Calculated properties

| Crystal | Case | Method | Remark | Onset of the O K-edge absorption (where the cross-section reaches 0.25 Mb) [eV] | Centroid of the O K-edge absorption (over 528 to 548 eV) [eV] | Peak energy of the O K-edge absorption (1st of 2 peaks) [eV] | Peak energy of the O K-edge absorption (2nd of 2 peaks) [eV] |
|---|---|---|---|---|---|---|---|
| amorphous InGaZnO4 | O atom (neighbours In at 2.07 Å (which has 5 O), In at 2.14 Å (6 O), In at 2.17 Å (6 O)), defect-free, quenched sample 8, 1 eV broadening, energy scale calibrated to ZnO's measured peak | r2SCAN with half a core hole | such values missed their lab check; a learned potential made the glass | 531.01 | 538.20 | 533.2 | 538.1 |